compound	symmetry	method	remark	result
Ga2SeSTe	Cc	DFT (r2SCAN)	doubtful	reciprocal of the direction-averaged inverse hole effective mass 0.552 m_e
SbScF₆	R-3	DFT (PBEsol)	doubtful	reciprocal of the direction-averaged inverse hole effective mass 0.831 m_e
AgLiMgO₂	C2/m	DFT (PBEsol)	doubtful	reciprocal of the direction-averaged inverse hole effective mass 1.619 m_e
BaPO₃	Fm-3m	DFT (r2SCAN)	-	reciprocal of the direction-averaged inverse hole effective mass 0.801 m_e
LaGaO₂S	P4mm	r2SCAN+D3(BJ)	doubtful	reciprocal of the direction-averaged inverse hole effective mass 0.759 m_e
Na₂AgPO₄	I-42m	DFT (r2SCAN)	-	reciprocal of the direction-averaged inverse hole effective mass 1.712 m_e
Li2CdSnSe2Te2	C2	DFT (PBEsol)	-	reciprocal of the direction-averaged inverse hole effective mass 0.401 m_e; polycrystalline shear modulus in the Voigt-Reuss-Hill approximation 11.39 GPa; E_VRH 30.43 GPa; Poisson's ratio (Voigt–Reuss–Hill average) 0.336; longitudinal sound velocity vl (polycrystalline) 3.101 km/s
K₂SCl₄Br₂	I4/m	r2SCAN+D4	-	reciprocal of the direction-averaged inverse hole effective mass 1.505 m_e
Mg₂SiTe₃Se	Cm	DFT (r2SCAN)	doubtful	reciprocal of the direction-averaged inverse hole effective mass 0.815 m_e
TiAuIn	F-43m	DFT (LDA)	-	reciprocal of the direction-averaged inverse hole effective mass 0.951 m_e; polycrystalline shear modulus in the Voigt-Reuss-Hill approximation 44.32 GPa; E_VRH 119.6 GPa; elastic stiffness coefficient c11 178.2 GPa; elastic stiffness coefficient c12 108.5 GPa
Li₂PbGeSe₂S₂	Fmm2	MS0	-	reciprocal of the direction-averaged inverse hole effective mass 0.472 m_e; enthalpy of mixing ΔH_mix from the I-42m end members Li₂PbGeSe₄ and Li₂PbGeS₄ 6.296 meV per atom
Zn4SSe2Te	R3m	TASK	-	reciprocal of the direction-averaged inverse hole effective mass 0.342 m_e
NaKHgTe	F-43m	MS-B86bl	-	reciprocal of the direction-averaged inverse hole effective mass 0.535 m_e
ordered CsTa₀.₅Nb₀.₅O₃	Imm2	MS0	-	reciprocal of the direction-averaged inverse hole effective mass 4.576 m_e
TlNO₃	R3m	TASK	doubtful	reciprocal of the direction-averaged inverse hole effective mass 3.989 m_e
Al2PBi	I-42d	AM05	-	reciprocal of the direction-averaged inverse hole effective mass 0.206 m_e